Task: estimate the RPBE//PBE0-D3(BJ) result for the gas-phase reaction Al(C2H5)2Cp → AlH(C2H5)Cp + C2H4 (remark: the same calculation in ωB97M-V missed its lab check on main-group barriers).
Answer: activation enthalpy at 298 K (one step) 136.9 kJ/mol

Q: What does PW6B95-D3(BJ)//ωB97X-D3(BJ) give for the gas-phase reaction Ru(dmbd)(CO)2 + Si(NH2)4 → RuH(NHSi(NH2)3)(dmbd)(CO)2 (second reactant: a molecular model of an amino group; surface modeled: silicon nitride; dmbd: 2,3-dimethylbutadiene) (remark: not checked against measurements; part of the path wasn't followed, so the barrier may be higher)?
A: The activation enthalpy at 298 K (from separated reactants, singlet path) is 83.8 kJ/mol.

Q: What does PBE0-D3(BJ) give for the gas-phase reaction AlMe2(OiPr) + H2O → AlMe2(OH) + iPrOH (remark: not checked against measurements; the saddle lies below the separated products; the reactants first form a complex; the barrier from the reactants' complex may be much higher)?
A: The activation enthalpy at 298 K (one step, from separated reactants) is -63.5 kJ/mol and the activation entropy at 298 K and 1 bar (one step, from separated reactants) is -166 J/(mol K).

Q: What does r2SCAN+rVV10//PBE0-D3(BJ) give for the gas-phase reaction Al(iPr-amd)(CH3)2 → Al(CH3CH(CH2)NC(CH3)NCH(CH3)CH3)(CH3) + CH4 (iPr-amd: N,N'-diisopropylacetamidinate) (remark: the same calculation in ωB97M-V missed its lab check on main-group barriers)?
A: The activation enthalpy at 298 K (one step) is 261.7 kJ/mol.

Task: estimate the PW6B95-D3(BJ)//ωB97X-D3(BJ) result for the exchange reaction SiH₂Cl₂(g) + BH₃(g) → SiH₃Cl(g) + BH₂Cl(g) (remark: not checked against measurements).
Answer: activation enthalpy at 298 K (from separated reactants, singlet path) 26.9 kJ/mol

Task: estimate the ωB97M(2)//PBE0-D3(BJ) result for the gas-phase reaction BBr3 + H2S → BBr2(SH) + HBr (remark: not checked against measurements; the barrier from the reactants' complex may be much higher).
Answer: activation enthalpy at 298 K (one step, from separated reactants) 76.4 kJ/mol

Q: What does r2SCAN-D4//ωB97X-D3(BJ) give for the gas-phase addition MoO2Br2 + H2 → Mo(OH)2Br2 (remark: not checked against measurements)?
A: The activation enthalpy at 298 K (from separated reactants, singlet path) is 197.3 kJ/mol.

Q: What does ωB97M-V give for the gas-phase reaction MoO2HF → MoO2 + HF (remark: not checked against measurements; the saddle lies below the separated products; the program warned about an electronic state; the products need a change of spin)?
A: The activation enthalpy at 298 K (one step) is 279.6 kJ/mol, the Gibbs energy of activation at 298 K and 1 bar (one step) is 277 kJ/mol, the Gibbs energy of activation at 500 K and 1 bar (one step) is 276 kJ/mol, the Gibbs energy of activation at 700 K and 1 bar (one step) is 275 kJ/mol and the activation entropy at 298 K and 1 bar (one step) is 8 J/(mol K).

Task: estimate the ωB97M-V//PBE0-D3(BJ) result for the gas-phase reaction Pt(MeCp)(CH3)3 → Pt(CH3)2 + cyclo[C(CH3)CH(CH3)CHCHCH] (remark: this method missed its lab check on main-group barriers).
Answer: activation enthalpy at 298 K (one step) 195.4 kJ/mol

Q: What does PBE0-D3(BJ)//ωB97X-D3(BJ) give for the exchange reaction Hf(CH₃O)₄(g) + Si₂H₆(g) → HfH(CH₃O)₃(g) + CH₃OSiH₂SiH₃(g) (remark: not checked against measurements; the saddle lies below the separated products)?
A: The activation enthalpy at 298 K (from separated reactants, singlet path) is 29.9 kJ/mol.

Q: What does PBE0-D3(BJ)//ωB97X-D3(BJ) give for the gas-phase protolysis TaCl5 + HN(CH3)2 → Ta(N(CH3)2)Cl4 + HCl (remark: the same calculation in ωB97M-V missed its lab check on activation energies)?
A: The activation enthalpy at 298 K (from separated reactants, singlet path) is 30.9 kJ/mol.

Q: What does ωB97M-V//PBE0-D3(BJ) give for the gas-phase reaction Ti(NHMe)(OMe)3 → TiH(OMe)3 + HN=CH2 (remark: not checked against measurements; the saddle lies below the separated products)?
A: The activation enthalpy at 298 K (one step) is 182.7 kJ/mol, the Gibbs energy of activation at 298 K and 1 bar (one step) is 194 kJ/mol, the Gibbs energy of activation at 500 K and 1 bar (one step) is 198 kJ/mol and the Gibbs energy of activation at 700 K and 1 bar (one step) is 201 kJ/mol.

Task: estimate the PW6B95-D3(BJ)//ωB97X-D3(BJ) result for the ScCl₂ + CH₃Cl abstraction channel of the gas-phase ScCl₃ + CH₃ reaction (remark: the same calculation in ωB97M-V missed its lab check on activation energies; the saddle lies below the separated products).
Answer: activation enthalpy at 298 K (from separated reactants, doublet path) 75.9 kJ/mol

Task: estimate the r2SCAN-D4//PBE0-D3(BJ) result for the gas-phase reaction Al(vinyl)3 → AlH(vinyl)2 + C2H2 (remark: not checked against measurements; the saddle lies below the separated products).
Answer: activation enthalpy at 298 K (one step) 185.6 kJ/mol

Q: What does ωB97M-V//PBE0-D3(BJ) give for the gas-phase reaction Zn(tBu)Cl → ZnHCl + Me2C=CH2 (remark: not checked against measurements)?
A: The activation enthalpy at 298 K (one step) is 220.3 kJ/mol, the Gibbs energy of activation at 298 K and 1 bar (one step) is 218 kJ/mol, the Gibbs energy of activation at 500 K and 1 bar (one step) is 216 kJ/mol and the Gibbs energy of activation at 700 K and 1 bar (one step) is 214 kJ/mol.

Task: estimate the ωB97M-V//ωB97X-D3(BJ) result for the exchange reaction TiF₄(g) + SiH(CH₃)₃(g) → TiHF₃(g) + SiF(CH₃)₃(g) (remark: not checked against measurements).
Answer: activation enthalpy at 298 K (from separated reactants, singlet path) 86.3 kJ/mol

Task: estimate the ωB97M-V//PBE0-D3(BJ) result for the gas-phase reaction VO(OiPr)3 → VO(OH)(OiPr)2 + propene (remark: not checked against measurements).
Answer: activation enthalpy at 298 K (one step) 239.4 kJ/mol, Gibbs energy of activation at 298 K and 1 bar (one step) 232 kJ/mol, Gibbs energy of activation at 500 K and 1 bar (one step) 228 kJ/mol and Gibbs energy of activation at 700 K and 1 bar (one step) 223 kJ/mol

Task: estimate the CCSD(T)//PBE0-D3(BJ) result for the gas-phase reaction RuCpEt(CO)2 + NH3 → RuCp(NH2)(CO)2 + C2H6 (remark: not checked against measurements; the barrier from the reactants' complex may be much higher).
Answer: activation enthalpy at 298 K (one step, from separated reactants) 251.0 kJ/mol

Q: What does PW6B95-D3(BJ)//ωB97X-D3(BJ) give for the gas-phase reaction MoCl5 + SiH(OSiH3)3 → Mo(Si(OSiH3)3)Cl4 + HCl (second reactant: a molecular model of a hydride; surface modeled: silica) (remark: not checked against measurements; another of the model's groups binds in the highest saddle, which may lie too low)?
A: The activation enthalpy at 298 K (from separated reactants, doublet path) is 45.9 kJ/mol.

Task: estimate the ωB97M(2)//PBE0-D3(BJ) result for the gas-phase reaction AsH2(iPr) → AsH3 + propene (remark: not checked against measurements).
Answer: activation enthalpy at 298 K (one step) 268.6 kJ/mol

Task: estimate the ωB97M-V//ωB97X-D3(BJ) result for the homogeneous gas-phase silylation step Hf(CH₃O)₄ + Si₂H₆ → Hf(CH₃O)₃(SiH₃) + SiH₃OCH₃ (remark: not checked against measurements).
Answer: activation enthalpy at 298 K (from separated reactants, singlet path) 76.5 kJ/mol

Q: What does ωB97M-V//PBE0-D3(BJ) in PySCF give for the gas-phase reaction Zr(iBu)Cl3 → ZrHCl3 + Me2C=CH2 (remark: not checked against measurements; the saddle lies below the separated products)?
A: The activation enthalpy at 298 K (one step) is 97.0 kJ/mol.

Q: What does PBE0-D3(BJ)//ωB97X-D3(BJ) give for the gas-phase reaction H2O + Si(CH3)(OSiH3)3 → CH4 + Si(OH)(OSiH3)3 (second reactant: a molecular model of a methyl; surface modeled: a low-k organosilicate) (remark: not checked against measurements)?
A: The activation enthalpy at 298 K (from separated reactants, singlet path) is 162.4 kJ/mol.

Task: estimate the ωB97M-V//ωB97X-D3(BJ) result for the exchange reaction MoOCl₄(g) + SiH₂Cl₂(g) → MoH(O)Cl₃(g) + SiHCl₃(g) (remark: not checked against measurements).
Answer: activation enthalpy at 298 K (from separated reactants, singlet path) 68.1 kJ/mol

Q: What does r2SCAN-D4//PBE0-D3(BJ) give for the gas-phase reaction SiBr2I2 → SiBr2 + I2 (remark: the same calculation in ωB97M-V missed its lab check on main-group barriers; the saddle lies below the separated products)?
A: The activation enthalpy at 298 K (one step) is 271.8 kJ/mol.

Task: estimate the ωB97M(2)//PBE0-D3(BJ) result for the gas-phase reaction Mo(OMe)5 → MoH(OMe)4 + HCHO (remark: not checked against measurements; the saddle lies below the separated products).
Answer: activation enthalpy at 298 K (one step) 188.6 kJ/mol

Task: estimate the ωB97M-V//PBE0-D3(BJ) result for the gas-phase reaction VO(OiPr)3 + NH3 → VO(NH2)(OiPr)2 + iPrOH (remark: not checked against measurements; the barrier from the reactants' complex may be much higher).
Answer: activation enthalpy at 298 K (one step, from separated reactants) 80.4 kJ/mol, Gibbs energy of activation at 298 K and 1 bar (one step, from separated reactants) 123 kJ/mol, Gibbs energy of activation at 500 K and 1 bar (one step, from separated reactants) 153 kJ/mol and Gibbs energy of activation at 700 K and 1 bar (one step, from separated reactants) 181 kJ/mol

Q: What does ωB97M-V//ωB97X-D3(BJ) give for the bimolecular gas-phase O-transfer step from RuO₄ + CO to RuO₃ + CO₂ (remark: this method missed its lab check on activation energies; spin-contaminated; a far lower saddle may exist)?
A: The activation enthalpy at 298 K (from separated reactants, singlet path) is 107.7 kJ/mol.

Q: What does ωB97M(2)//PBE0-D3(BJ) give for the gas-phase reaction InH2Me → InH + CH4 (remark: not checked against measurements)?
A: The activation enthalpy at 298 K (one step) is 243.8 kJ/mol.

Task: estimate the r2SCAN-D4//PBE0-D3(BJ) result for the gas-phase reaction InH2(iPr) → InH3 + propene (remark: not checked against measurements).
Answer: activation enthalpy at 298 K (one step) 126.1 kJ/mol

Q: What does ωB97M-V//PBE0-D3(BJ) give for the gas-phase reaction Ru(CH2CHCH2)2(cod) → Ru(cyclo[CH2CH2CHCHCH2CHCHCH])(CH2CHCH2) + CH3CHCH2 (cod: 1,5-cyclooctadiene) (remark: this method missed its lab check on main-group barriers)?
A: The activation enthalpy at 298 K (one step) is 256.2 kJ/mol.

Q: What does CCSD(T)//ωB97X-D3(BJ) give for the gas-phase reaction MoO2Br2 + SiH3NHSiH3 → MoO(N(SiH3)2)(OH)Br2 (second reactant: a molecular model of an imide bridge; surface modeled: silicon nitride) (remark: not checked against measurements; its basis overbinds saddles with such heavy atoms, so the barrier is probably too low)?
A: The activation enthalpy at 298 K (from separated reactants, singlet path) is 100.2 kJ/mol.